HN(CH3)2 on the bare (110) surface of RuO2, coverage 0.85 per nm², intact
functional: r²SCAN+rVV10
remark: this method missed its lab check; the slab's magnetism is unchecked; the slab's magnetism is probably much exaggerated
energy of adsorption, negative when adsorption is favorable: -2.37 eV

EtOH adsorbed on bare zinc-blende ZnS(110), coverage 0.82 per nm², intact
functional: rev-vdW-DF2//r²SCAN+rVV10
remark: the same calculation in r2SCAN+rVV10 missed its lab check
energy of adsorption, negative when adsorption is favorable: -0.94 eV

N adatom on clean Ru(10-10), coverage 1.09 per nm²
functional: rev-vdW-DF2
remark: the same calculation in r2SCAN+rVV10 missed its lab check
energy of adsorption, negative when adsorption is favorable: -5.96 eV
binding energy relative to ½ N2 (negative = more stable than ½ N2): -0.80 eV

MoOCl4 on clean Ge(100)-p(2×2) with buckled dimers, coverage 0.78 per nm², intact
functional: HSE06-D3//r²SCAN+rVV10
remark: the same calculation in r2SCAN+rVV10 missed its lab check; at best metastable, as a reacted form is lower in r2SCAN+rVV10
energy of adsorption, negative when adsorption is favorable: -3.33 eV

Al(EtCp) adsorbed on Al/Ru-terminated RuAl(110)
functional: optB88-vdW//rev-vdW-DF2
remark: the same calculation in rev-vdW-DF2 missed its lab check
Ead (negative = bound): -3.20 eV
energy of formation from Al(s), CH4(g) and H2(g): 4.52 eV

HNMe2 adsorbed on fluorinated anatase TiO2(001), with 4.7 terminal F per nm², coverage 0.78 per nm², intact
functional: r²SCAN+rVV10 in VASP
remark: not checked against measurements; the real surface's reconstruction is left out
energy of adsorption, negative when adsorption is favorable: -1.63 eV

ethanol/Ag(111) adsorption system with a clean substrate surface, coverage 0.87 per nm², intact
functional: vdW-DF2
remark: the same calculation in r2SCAN+rVV10 missed its lab check
energy of adsorption, negative when adsorption is favorable: -0.37 eV

pyridine adsorbed on AlN(0001), with OH on three in four of the top Al atoms and H2O on the rest, coverage 1.00 per nm², intact
functional: RPBE-D3//r²SCAN+rVV10
remark: not checked against measurements; the slab has an unscreened polarization field; the surface is metastable, as it has a lower form
energy of adsorption, negative when adsorption is favorable: -0.57 eV

Si(OEt)4 adsorbed on fluorinated rutile SnO2(110), with 4.7 terminal F and 4.7 bridging F per nm², coverage 0.78 per nm², intact
functional: rev-vdW-DF2//r²SCAN+rVV10
remark: not checked against measurements; the gap nearly closes, so it's sensitive to the cell and method; depends on the slab's thickness
energy of adsorption, negative when adsorption is favorable: -0.86 eV

hydroxylated monoclinic ZrO2(-111) with 2.3 terminal OH, 2.3 bridging OH and 2.3 H2O per nm², with WF6 adsorbed, coverage 0.75 per nm², intact
functional: rev-vdW-DF2//r²SCAN+rVV10
remark: not checked against measurements; partly dissociated, with a bond stretched by over 18%; a bond of the surface opens
energy of adsorption, negative when adsorption is favorable: -2.06 eV

SiH4/Si-terminated Mo3Si(110) with an I precoverage of 6.7 nm⁻², 1.35 nm² cell
functional: optB88-vdW//rev-vdW-DF2
remark: the same calculation in rev-vdW-DF2 missed its lab check on clean surfaces; an adsorbed state may be short-lived
Ead (negative = bound): -0.25 eV

TaCl5 on chlorinated monoclinic HfO2(-111) with 2.3 terminal and 6.9 bridging Cl per nm², coverage 0.76 per nm², intact
functional: rev-vdW-DF2//r²SCAN+rVV10
remark: not checked against measurements
energy of adsorption, negative when adsorption is favorable: -0.57 eV